Calculated properties

Task: estimate the PBEsol result for AlGa2O6Ti in R3, No. 146.
Answer: mass density 5.315 g/cm³, mean nearest-neighbour distance 1.918 Å, a-axis lattice constant 4.992 Å, lattice constant c 13.47 Å, average distance from Al to its 6 nearest neighbors 1.927 Å and average distance from Ga to its 6 nearest neighbors 2.026 Å

Task: estimate the PBEsol result for Ba2FeNiF8 in Cm.
Answer: mass density 5.135 g/cm³, mean nearest-neighbour distance 2.104 Å, a-axis lattice constant 14.57 Å, cell parameter along the b axis 4.197 Å, lattice constant c 5.725 Å and conventional unit-cell parameter β 90.55 °

Task: estimate the PBEsol result for LaScBi2Al4O12 in P-42m.
Answer: mass density 7.190 g/cm³, mean nearest-neighbour distance 1.983 Å, a-axis lattice constant 5.255 Å, lattice constant c 7.542 Å, average distance from La to its 12 nearest neighbors 2.668 Å and average distance from Sc to its 12 nearest neighbors 2.601 Å

Task: estimate the PBE result for Na2Li2BaSr3H12 in P-4m2.
Answer: mass density 3.056 g/cm³, mean nearest-neighbour distance 2.096 Å, a-axis lattice constant 5.662 Å, lattice constant c 8.003 Å, average distance from Ba to its 12 nearest neighbors 2.863 Å and average distance from Sr to its 12 nearest neighbors 2.822 Å